## GaAs (#216), arsenic on the gallium sublattice at the Ga-core 30° Shockley partial dislocation, Burgers vector 1/6⟨112⟩, line along ⟨110⟩, glide plane (111), core structure: glide set, with its core atoms paired along the line, one defect per 16.0 Å of line
r²SCAN results
shortest interatomic distance from As in the bulk crystal (charge state +1): 2.55 Å
Löwdin atomic charge on As in the bulk (q = +1): 0.22 e
m_Hirshfeld(As) in the bulk, q = +1: 0.07 μ_B

## tetragonal polymorph of HfO₂ (P42/nmc) with tin replacing 6.25% of the host cations, stress-free, Hf₃₀Sn₂O₆₄ SQS supercell, one configuration
HSE06 results
remark: not checked against measurements; the tetragonal cell is distorted, and is tetragonal only on average
theoretical energy gap (counting any defect levels): 5.79 eV

## gas-phase dissociative ionization e⁻ + GeH2(NMe2)2 → GeH(NMe2)2⁺ + H + 2 e⁻
B2GP-PLYP-D3(BJ)//ωB97X-D3(BJ) results
remark: not checked against measurements
0 K thermochemical threshold energy: 9.09 eV

## gas-phase reaction InMe2(NEtMe) → InMe2 + NEtMe
a collision-limit estimate on r2SCAN-D4//PBE0-D3(BJ) results
remark: not checked against measurements
log10(k∞,max/s⁻¹) at 200 °C: -6.3
log10(k∞,max/s⁻¹) at 300 °C: -1.8
log10(k∞,max/s⁻¹) at 400 °C: 1.4

## low-density amorphous InGaZnO₄ (mass density 5.53 g/cm³) containing an H_i defect, site average
HSE06 results
remark: a learned potential made the glass; not checked against measurements; in r2SCAN it would probably ionise first at some sites
lowest saddle-point energy relative to the initial site for one H hop between metals, q = -1: 0.92 eV

## Ni₂Si (#62), chlorine replacing nickel (Cl_Ni), Wyckoff 4c site of Ni, shortest interatomic distance 2.32 Å (to Si)
RPBE + defect scattering theory results
remark: not checked against measurements
average residual resistivity per at.% over crystal directions, dilute limit: 35.0 μΩ cm per at.%

## amorphous HfO₂ with 6.7 OH per 100 Å² of surface, reaction HfCp2Cl2 → Hf(C5H5)2Cl* + Cl* (HfCp2Cl2 = dichlorobis(cyclopentadienyl)hafnium), surface cell area 1.19 nm², p = 10 Pa
transition-state theory on optB88-vdW//r2SCAN+rVV10 results
remark: r2SCAN+rVV10 missed its lab check on sticking probabilities; a lower path may exist; one patch of a glass that a learned potential made
decadic logarithm of the rate coefficient in s⁻¹ for reaction out of the adsorbed state at 250 °C: 4.8

## single gas-phase pair of neutral Nb and Au atoms, positive sign corresponds to δ+ on Au, lowest electronic state obtained
scalar-relativistic r2SCAN results
μ(R = 0.8 Å): -4.46 D
μ(R = 0.9 Å): -4.35 D
μ(R = 1 Å): -4.62 D
μ(R = 1.1 Å): -4.97 D
μ(R = 1.2 Å): -5.29 D
μ(R = 1.3 Å): -5.61 D